Computed values

YTiCu<sub>2</sub> intermetallic (P4/mmm) / r2SCAN / energy of formation -0.1 eV/atom
Ba<sub>4</sub>Zr<sub>3</sub>O<sub>10</sub> (barium zirconium oxide) (I4/mmm) / HSE06 / volume 16 Å³/atom